Computed values

H2 adsorbed on Rh(211) precovered with 2.2 hfac per nm², 1.78 nm² cell, hfac: hexafluoroacetylacetonate by optB88-vdW//rev-vdW-DF2 (remark: the same calculation in rev-vdW-DF2 missed its lab check on clean surfaces; it may split as it lands; the search may have missed a lower arrangement of the layer; the clean surface's cell may differ in width) → adsorption energy difference from the bare surface (positive if weaker) 0.29 eV
Ru(PhEt)(chd) adsorbed on Ru(10-15) precovered with 1.2 PhEt per nm², 1.69 nm² cell, PhEt: ethylbenzene, chd: 1,3-cyclohexadiene by rev-vdW-DF2 (remark: this method missed its lab check on clean surfaces; an adsorbate's ring lies on the surface, and has nearly left its metal; a bond is so stretched that an adsorbate may be little more than its pieces; an adsorbed state may be short-lived) → adsorption energy difference from the bare surface (positive if weaker) 0.22 eV
SiH(CH3)3 adsorbed on CH3-precovered Mo(110) with 7.1 CH3 per nm², surface cell area 1.12 nm² by rev-vdW-DF2 (remark: this method missed its lab check on clean surfaces; an adsorbed state may be short-lived; it may split as it lands) → adsorption energy difference from the bare surface (positive if weaker) 0.08 eV